Simulation summary

We ran DFT-r2SCAN on Ba$_{2}$In$_{2}$Sn$_{3}$ (C2/m) and found that its interband ε2 (0.5 eV) is 51, its interband ε2 (0.75 eV) is 44, its interband ε2 (1 eV) is 33, its interband ε2 (1.25 eV) is 29, its interband ε2 (1.5 eV) is 29 and its interband ε2 (2 eV) is 21. When Ta5GaGe2 (I4/mcm) is calculated with DFT-r2SCAN, the interband ε2 (0.5 eV) is 54, the interband ε2 (0.75 eV) is 38, the interband ε2 (1 eV) is 29, the interband ε2 (1.25 eV) is 27, the interband ε2 (1.5 eV) is 24 and the interband ε2 (2 eV) is 23. When Zr$_{3}$PtGa$_{3}$ (C2/m) is calculated with DFT-r2SCAN, the interband ε2 (3 eV) is 13 and the interband ε2 (5 eV) is 10. We ran DFT-r2SCAN on TaNb5Ir2 (P-4m2) and found that its interband ε2 (3 eV) is 21 and its interband ε2 (5 eV) is 13. We ran DFT-r2SCAN on ThAg$_{5}$ (F$\bar{4}$3m) and found that its interband ε2 (0.5 eV) is 29, its interband ε2 (0.75 eV) is 50, its interband ε2 (1 eV) is 39, its interband ε2 (1.25 eV) is 36, its interband ε2 (1.5 eV) is 35 and its interband ε2 (2 eV) is 16. When Pd15Zn4Bi (P4/mmm) is calculated with DFT-r2SCAN, the interband ε2 (3 eV) is 11 and the interband ε2 (5 eV) is 5.4. When Zr6CoAs2 (P-62m) is calculated with DFT-r2SCAN, the interband ε2 (3 eV) is 13 and the interband ε2 (5 eV) is 11. We ran DFT-r2SCAN on La$_{2}$Pt$_{6}$AlGe (C2/m) and found that its interband ε2 (3 eV) is 12 and its interband ε2 (5 eV) is 6.8. When TiIrPt$_{2}$ (P4/mmm) is calculated with DFT-r2SCAN, the interband ε2 (0.5 eV) is 9.8, the interband ε2 (0.75 eV) is 26, the interband ε2 (1 eV) is 40, the interband ε2 (1.25 eV) is 36, the interband ε2 (1.5 eV) is 26 and the interband ε2 (2 eV) is 46. When FeNiAl2 (P4/mmm) is calculated with DFT-r2SCAN, the interband ε2 (0.5 eV) is 40, the interband ε2 (0.75 eV) is 30, the interband ε2 (1 eV) is 26, the interband ε2 (1.25 eV) is 24, the interband ε2 (1.5 eV) is 23 and the interband ε2 (2 eV) is 18. When YRh5Sb2 (Immm) is calculated with DFT-r2SCAN, the interband ε2 (3 eV) is 11 and the interband ε2 (5 eV) is 7.4. We ran DFT-r2SCAN on V$_{2}$MnIr (F$\bar{4}$3m) and found that its interband ε2 (0.5 eV) is 25, its interband ε2 (0.75 eV) is 54, its interband ε2 (1 eV) is 42, its interband ε2 (1.25 eV) is 31, its interband ε2 (1.5 eV) is 32 and its interband ε2 (2 eV) is 42. When WRhZn (P4/nmm) is calculated with DFT-r2SCAN, the interband ε2 (0.5 eV) is 23, the interband ε2 (0.75 eV) is 28, the interband ε2 (1 eV) is 30, the interband ε2 (1.25 eV) is 38, the interband ε2 (1.5 eV) is 41 and the interband ε2 (2 eV) is 38. When ScZnSi (P6$_{3}$/mmc) is calculated with DFT-r2SCAN, the interband ε2 (0.5 eV) is 24, the interband ε2 (0.75 eV) is 23, the interband ε2 (1 eV) is 19, the interband ε2 (1.25 eV) is 21, the interband ε2 (1.5 eV) is 25 and the interband ε2 (2 eV) is 20. We ran DFT-r2SCAN on Cu$_{2}$AlGeS$_{4}$ (I$\bar{4}$2m) and found that its interband ε2 (0.5 eV) is 0.00, its interband ε2 (0.75 eV) is 0.43, its interband ε2 (1 eV) is 2.5, its interband ε2 (1.25 eV) is 3.3, its interband ε2 (1.5 eV) is 3.5 and its interband ε2 (2 eV) is 3.2. We ran DFT-r2SCAN on BaPt$_{2}$Si (Pnma) and found that its interband ε2 (3 eV) is 11 and its interband ε2 (5 eV) is 5.9. When La$_{2}$MgPd$_{3}$Zn$_{4}$ (P$\bar{4}$m2) is calculated with DFT-r2SCAN, the interband ε2 (3 eV) is 8.3 and the interband ε2 (5 eV) is 4.7. When Sc$_{3}$CSb (Cmcm) is calculated with DFT-r2SCAN, the interband ε2 (0.5 eV) is 20, the interband ε2 (0.75 eV) is 19, the interband ε2 (1 eV) is 14, the interband ε2 (1.25 eV) is 11, the interband ε2 (1.5 eV) is 9.3 and the interband ε2 (2 eV) is 11. We ran DFT-r2SCAN on YHfCo$_{4}$ (F$\bar{4}$3m) and found that its interband ε2 (0.5 eV) is 40, its interband ε2 (0.75 eV) is 40, its interband ε2 (1 eV) is 50, its interband ε2 (1.25 eV) is 42, its interband ε2 (1.5 eV) is 32 and its interband ε2 (2 eV) is 33. We ran DFT-r2SCAN on Zr$_{6}$PtZn (I4/mmm) and found that its interband ε2 (0.5 eV) is 100, its interband ε2 (0.75 eV) is 62, its interband ε2 (1 eV) is 54, its interband ε2 (1.25 eV) is 42, its interband ε2 (1.5 eV) is 36 and its interband ε2 (2 eV) is 24. When Ca$_{2}$ScRh$_{7}$As$_{3}$ (I$\bar{4}$m2) is calculated with DFT-r2SCAN, the interband ε2 (3 eV) is 11 and the interband ε2 (5 eV) is 6.1. We ran DFT-r2SCAN on HfTi3C2Sb2 (P3m1) and found that its interband ε2 (3 eV) is 12 and its interband ε2 (5 eV) is 12. We ran DFT-r2SCAN on Hf$_{4}$NiSi (I422) and found that its interband ε2 (0.5 eV) is 78, its interband ε2 (0.75 eV) is 67, its interband ε2 (1 eV) is 47, its interband ε2 (1.25 eV) is 38, its interband ε2 (1.5 eV) is 31 and its interband ε2 (2 eV) is 15. When ScMgPdGa (F$\bar{4}$3m) is calculated with DFT-r2SCAN, the interband ε2 (0.5 eV) is 24, the interband ε2 (0.75 eV) is 54, the interband ε2 (1 eV) is 36, the interband ε2 (1.25 eV) is 19, the interband ε2 (1.5 eV) is 10 and the interband ε2 (2 eV) is 7.2. When Hf$_{4}$Ir$_{7}$Ga$_{6}$ (Im$\bar{3}$m) is calculated with DFT-r2SCAN, the interband ε2 (0.5 eV) is 37, the interband ε2 (0.75 eV) is 23, the interband ε2 (1 eV) is 23, the interband ε2 (1.25 eV) is 17, the interband ε2 (1.5 eV) is 15 and the interband ε2 (2 eV) is 23. We ran DFT-r2SCAN on Ba2RhZn4 (I4/mmm) and found that its interband ε2 (3 eV) is 7.3 and its interband ε2 (5 eV) is 6.1. When NiIr3 (P-6m2) is calculated with DFT-r2SCAN, the interband ε2 (3 eV) is 24 and the interband ε2 (5 eV) is 6.8. We ran r²SCAN+rVV10 on Sn6TeSe3S2 (C2/m) and found that its interband ε2 (0.5 eV) is 6.4, its interband ε2 (0.75 eV) is 9.3, its interband ε2 (1 eV) is 13, its interband ε2 (1.25 eV) is 15, its interband ε2 (1.5 eV) is 21 and its interband ε2 (2 eV) is 25. When CaTiIr2 (P4/mmm) is calculated with DFT-r2SCAN, the interband ε2 (3 eV) is 17 and the interband ε2 (5 eV) is 11. When Mg$_{2}$Ag$_{5}$In$_{2}$ (Amm2) is calculated with DFT-r2SCAN, the interband ε2 (0.5 eV) is 32, the interband ε2 (0.75 eV) is 22, the interband ε2 (1 eV) is 26, the interband ε2 (1.25 eV) is 28, the interband ε2 (1.5 eV) is 38 and the interband ε2 (2 eV) is 29. When CaMg4Ag (Pmma) is calculated with DFT-r2SCAN, the interband ε2 (0.5 eV) is 102, the interband ε2 (0.75 eV) is 44, the interband ε2 (1 eV) is 26, the interband ε2 (1.25 eV) is 24, the interband ε2 (1.5 eV) is 26 and the interband ε2 (2 eV) is 15. When TaV2Co5 (I4/mmm) is calculated with DFT-r2SCAN, the interband ε2 (0.5 eV) is 47, the interband ε2 (0.75 eV) is 30, the interband ε2 (1 eV) is 30, the interband ε2 (1.25 eV) is 25, the interband ε2 (1.5 eV) is 26 and the interband ε2 (2 eV) is 29.